First-principles data

According to HSE06 hybrid DFT, P_N (site 3 of 3) in Ti7C2N5 in R-3m, no. 166 (20% P) has a DOS within ~0.4 eV of EF of 0.303 states/eV per atom.
At the r2SCAN meta-GGA level, Fe substituting for Ru (next to 1 Co, 4 Ru, 8 Si and 1 W) in WRu3CoSi5 in P4mm (1 in 12) shows a DOS within ~0.4 eV of EF of 0.448 states/eV per atom.
At the r2SCAN+SOC level, Te_i⁰ in HfPtPd2Te8 in P3m1, no. 156 (36-atom cell) shows a DOS within ~0.4 eV of EF of 0.391 states/eV per atom.
At the DFT (PBEsol) level, Sn substituting for Nb in Na2NbF6 in P42/mnm (1 in 4) shows a DOS within ~0.4 eV of EF of 0.740 states/eV per atom.
According to r2SCAN+D3(BJ)-ATM, Pt_Nb⁰ in NbPtPd4 in Cmmm, no. 65 (36-atom cell) (remark: doubtful: the average over energy may be far from the value at the Fermi level itself, and can even change the other way) has a DOS within ~0.4 eV of EF of 0.704 states/eV per atom.
According to r2SCAN+SOC, P_C in Hf4ZrC4 in I4/m, no. 87 (1 in 16) has a DOS within ~0.4 eV of EF of 0.283 states/eV per atom.
According to DFT (PBEsol), Ti2V2C3N in R-3m has a DOS within ~0.4 eV of EF of 0.432 states/eV per atom.
According to HISS, V_La⁰ in LaTiGe3 in P6_3/mmc, no. 194 (30-atom cell) has a DOS within ~0.4 eV of EF of 0.175 states/eV per atom.
At the OFR2 level, VMo in Fd-3m, no. 227 shows a DOS within ~0.4 eV of EF of 0.916 states/eV per atom.
At the HSE06 hybrid DFT level, Sb_Zr in cubic zirconium carbide (1 in 16) shows a DOS within ~0.4 eV of EF of 0.132 states/eV per atom.
At the r2SCAN meta-GGA level, Zn_Mo (6-fold site) in Mo3B2 in P4/mbm, no. 127 (1 in 18) shows a DOS within ~0.4 eV of EF of 0.458 states/eV per atom.
According to DFT (PBEsol), Pt_Al⁰ (next to 6 Al, 6 Ni and 2 Pt) in PtNi5Al6 in Pmmm, no. 47 (24-atom cell) has a DOS within ~0.4 eV of EF of 0.470 states/eV per atom.
According to OFR2, a neutral Ta vacancy (site 3 of 3) in Ta5WAl2C4 in P-3m1 (48-atom cell) has a DOS within ~0.4 eV of EF of 0.368 states/eV per atom.
At the optB88-vdW level, TiMoAlN in P6_3mc, no. 186 shows a DOS within ~0.4 eV of EF of 0.603 states/eV per atom.
At the r2SCAN meta-GGA level, a neutral Sb vacancy (site 1 of 2) in Sc6AsP2Sb3 in C2/m (36-atom cell) shows a DOS within ~0.4 eV of EF of 0.304 states/eV per atom.
According to r2SCAN meta-GGA, Ti4TaW13 in Cm, no. 8 (far pair) has a DOS within ~0.4 eV of EF of 0.749 states/eV per atom.
At the DFT (PBEsol) level, Sn_Pt⁰ (site 3 of 3) in Sr2Pt4Ga3Sn in P-4m2, no. 115 (30-atom cell) shows a DOS within ~0.4 eV of EF of 0.430 states/eV per atom.
At the DFT (PBEsol) level, Ag_Fe (next to 8 Fe) in Fe9PtNi2 in P4/mmm, no. 123 (1 in 18) shows a DOS within ~0.4 eV of EF of 1.270 states/eV per atom, a spin polarization near EF of -22.34 % and a highest spin magnetic moment among all atomic sites of 2.626 Bohr magnetons.
At the HSE06 hybrid DFT level, V_Al⁰ (site 1 of 2) in La3Al4Si6 in P-3m1, no. 164 (52-atom cell) shows a DOS within ~0.4 eV of EF of 0.232 states/eV per atom.
According to vdW-DF2, TaMo3S4Te4 in Pm has a DOS within ~0.4 eV of EF of 0.314 states/eV per atom.
At the HISS level, a neutral Mo vacancy in Ti3Mo2Ni in P4/mmm (24-atom cell) shows a DOS within ~0.4 eV of EF of 0.766 states/eV per atom.
At the DFT (PBEsol) level, Ni2PdSi4 in Cm shows a DOS within ~0.4 eV of EF of 0.338 states/eV per atom and an alloy formation enthalpy from the C2/m parent compounds Pd3Si4 and Ni3Si4 of 37.05 meV atom⁻¹.
According to HSE06 hybrid DFT, V_Al⁰ in MoPd6Al in P4/mmm, no. 123 (32-atom cell) has a DOS within ~0.4 eV of EF of 0.334 states/eV per atom, a spin polarization near EF of 33.78 %, a net spin magnetisation per cell of 4.095 Bohr magnetons and a highest spin magnetic moment among all atomic sites of 1.072 Bohr magnetons.
According to r2SCAN+rVV10, V_Se⁰ (site 2 of 6) in NbWSe3Te in P3m1, no. 156 (48-atom cell) (remark: doubtful: the cells may differ in a second way, such as a distortion that only some of them made, so their differences needn't come from the stated change) has a DOS within ~0.4 eV of EF of 0.498 states/eV per atom.